With ωB97M-V//r2SCAN+rVV10 with a CCSD(T) cluster correction, we obtain for the reaction Cl* + H* → HCl(g) (recombinative desorption; both atoms leave one Si atom) with both atoms from the first of two neighbouring top atoms that aren't dimerised (SiH-Cl and SiH-H) on otherwise H-covered Si(001)-(2×1) with an in-plane strain of +1.5% (2.44 nm² slab cell) (remark: r2SCAN+rVV10 missed its lab check on barriers) an Ea of 2.99 eV and a reverse activation energy from the adsorbed products of 0.56 eV. Calculations on the reaction O-H* + Mo(NtBu)2(NMe2)2 → O-Mo(NtBu)(NHtBu)(NMe2)2* (Mo(NtBu)2(NMe2)2 = bis(tert-butylimido)bis(dimethylamido)molybdenum) on methylated amorphous SiO₂ with 2.8 × 10¹⁴ Si-CH₃/cm² and 1.4 × 10¹⁴ OH/cm² (SiOCH model) (lateral cell area: 1.45 nm²) with optB88-vdW//r2SCAN+rVV10 (remark: r2SCAN+rVV10 missed its lab check on barriers; one patch of a glass that a learned potential made; the slab may have a lower form) yield an activation barrier from the adsorbed state of 0.35 eV and a transition-state energy relative to the separated reactants of -0.98 eV.